Computed values

| crystal | symmetry | case | theory | remark | result |
|---|---|---|---|---|---|
| AlGaN2 | P3m1 | +2.4% uniaxial strain along [0001], other dimensions held | PBEsol | without LO-TO splitting | highest Γ-point phonon frequency 670 cm⁻¹ |
| SnCd3SSe3 | Cm, No. 8 | - | r²SCAN | - | mean atomic volume 23 Å^3/atom |